First-principles data

## a-SiO2 with a surface OH coverage of 4.1 per nm², reaction C3H9OSi* + H* → C3H10OSi at a full inhibitor layer of (diethylamino)trimethylsilane (bound by SiMe3(NEt2) + H* → SiC3H9* + C4H11N; 2.8 per nm²), surface cell area 1.45 nm²
rev-vdW-DF2//r2SCAN+rVV10 results
remark: r2SCAN+rVV10 missed its lab check on layers' densities and losses; a lower path may exist; an unconfirmed saddle; one patch of a glass that a learned potential made; the slab has a lower form
kinetic barrier: 1.40 eV